Calculated properties

- monoclinic HfO2(-111) fluorinated to 18.3 F atoms/nm², intact adsorbed trisilylamine, at a coverage of 0.76/nm²: r2SCAN on r2SCAN+rVV10 geometries (remark: the surface is metastable, as it has a lower form; a bond of the surface opens) vacuum-level shift upon adsorption (vs. the adsorbate-free surface) -0.38 eV